| compound | symmetry | case | functional | atomic volume [Å^3/atom] |
|---|---|---|---|---|
| MnPd4Cu3 | P4/mmm | - | GGA-PBEsol | 13.3 |
| InAl2PSb2 | Imm2 | - | GGA-PBEsol | 27.6 |
| FeCoRuGe | P3m1 | 3 + 3 superlattice | PET-OMat-S (machine-learned potential) | 12.7 |
| Fe6RuIr | P-6m2 | m/n superlattice, m = 1, n = 1 | r2SCAN meta-GGA | 10.9 |